Simulation summary

When the (100) surface of TaPO5 in P4/nmm (6.5 Å film) is calculated with PBEsol, the VBM depth below vacuum is 8.02 eV.

We ran rSCAN on a (010)-oriented Ge₂STe surface in Cm (4.0 Å thick layer) and found that its VBM depth below vacuum is 5.27 eV.

When a (111)-oriented vacancy-ordered double perovskite Cs₂SnCl₆ surface in Fm-3m (6.0 Å thick layer) is calculated with PBE+D3, the VBM depth below vacuum is 6.64 eV.

When a two-dimensional (2D) nanosheet of In₂SeS in Pm (thickness of 2 layers) is calculated with SCAN, the VBM depth below vacuum is 6.07 eV.

When a two-dimensional (2D) nanosheet of MnZnCl₄ is calculated with LDA, the VBM depth below vacuum is 6.19 eV.

We ran PBE+D4 on a (110)-oriented AlAs surface (12.2 Å thick layer) and found that its VBM depth below vacuum is 5.32 eV. As measured, AlAs (F-43m) has an ionisation energy of 6 eV.

When a (100) film of LiBeAs (about 9 Å thick (on the ordered crystal's own axes)) is calculated with r2SCAN, the VBM depth below vacuum is 4.43 eV.

We ran LDA on the (110) surface of MgV2O6 in C2/m (13.0 Å film) and found that its VBM depth below vacuum is 7.66 eV.

We ran HSE06@PBE on a two-dimensional (2D) nanosheet of Zn₃Si₂GeCl₁₈ and found that its VBM depth below vacuum is 8.63 eV.

We ran PBEsol on a (100)-oriented Hg₃S₂Se surface in I-4m2 (6.3 Å thick layer) and found that its VBM depth below vacuum is 5.39 eV.

When a (010)-oriented CsHClF surface in Ima2 (10.3 Å thick layer) is calculated with HSE06, the VBM depth below vacuum is 7.63 eV.

We ran r2SCAN+rVV10 on a two-dimensional (2D) nanosheet of Zr₃Se₂S₄ in P-1 (1-layer slab) and found that its VBM depth below vacuum is 6.48 eV.